InP (indium(III) phosphide), C-on-P substitution complexed with a P vacancy ($\mathrm{C_{P}}$–$\mathrm{V_{P}}$) | HSE06 | E$_{bind}$ (positive if bound) for p-type limit, E$_F$ = E$_v$ 0.91 eV | E$_{bind}$ (positive if bound) for E$_F$ = E$_v$ + E$_g$/2 0.47 eV | E$_{bind}$ (positive if bound) for n-type limit, E$_F$ = E$_c$ -0.07 eV | E$_{bind}$ (positive if bound) for neutral defects 1.69 eV
baddeleyite-type hafnium dioxide, Sc-on-Hf substitution complexed with a Sc-on-Hf substitution ($\mathrm{Sc_{Hf}}$–$\mathrm{Sc_{Hf}}$) | HSE06 (remark: the host may rearrange around Sc_Hf–Sc_Hf(+2); the host may rearrange around Sc_Hf(+1)) | E$_{bind}$ (positive if bound) for Fermi level at the host's own trapped hole's level 1.36 eV
C20H28CoNa2O26 (P-1, No. 2), (110) surface, HO3-terminated, with CH5O beneath | r2SCAN+U+rVV10 | surface energy per unit area 0.20 J m⁻²
ZnV$_2$O$_6$ (zinc metavanadate) (No. 60), neutral Zn vacancy ($\mathrm{Vac_{Zn}}$), Zn-rich | r2SCAN | Δμ$_{tot}$ 0.0 μB
O$_4$SnTi (No. 109), self-trapped electron polaron | r2SCAN | stabilisation energy of the self-trapped state 0.11 eV | depth of the level below the bottom of the conduction band 0.85 eV | lattice distortion energy 0.74 eV | hopping barrier 0.11 eV
TiAl3-type Pd$_3$V(101), terminated by half a layer of Pd, with Pd and V beneath | r2SCAN | work function φ 4.55 eV
2H β-copper thiocyanate, F-on-S substitution ($\mathrm{F_{S}}$) | r2SCAN with HSE06 band edges (remark: further charges may be stable) | number of unpaired electrons in the 0 charge state 1 | number of unpaired electrons in the -1 charge state 0.00
Cu$_6$NbSe$_8$Ta (No. 216), Ti-on-Ta substitution ($\mathrm{Ti_{Ta}}$), in the growth that favours it most | r2SCAN with HSE06 band edges (remark: further charges may be stable) | formation energy in the -1 charge state with the Fermi level at the valence band maximum 0.82 eV
CuAu-ordered AlAs$_2$Ga, As vacancy ($\mathrm{V_{As}}$) | r2SCAN with HSE06 band edges (remark: further charges may be stable) | number of unpaired electrons in the +3 charge state 0.00 | number of unpaired electrons in the +1 charge state 0.00 | number of unpaired electrons in the 0 charge state 1 | number of unpaired electrons in the -1 charge state 0.00 | number of unpaired electrons in the -2 charge state 1 | number of unpaired electrons in the -3 charge state 0.00
CoTi4S8 (C2/m), neutral Co vacancy, Co-rich | r2SCAN | formation energy without structural relaxation 0.79 eV | Δμ$_{tot}$ -1.2 μB
Cu$_2$Ga$_2$STe$_3$ (No. 5), N-on-S substitution ($\mathrm{N_{S}}$) | r2SCAN+rVV10 with HSE06 band edges | (0/1-) acceptor level above the valence band 0.04 eV | (0/1-) acceptor level below the conduction band 1.44 eV
In4As3P (P-43m), P on As's site, in the growth that favours it most | r2SCAN+rVV10 with HSE06 band edges | formation energy in the 0 charge state with the Fermi level at the valence band maximum -0.01 eV